Calculated properties

According to rev-vdW-DF2, trigonal W2NbS8 (space group P-3m1) has a volume per atom of 24 Å^3/atom. At the SevenNet-l3i5 (machine-learned potential) level, tetragonal Co4MnGe6 (space group I-42m) shows a volume per atom of 15 Å^3/atom.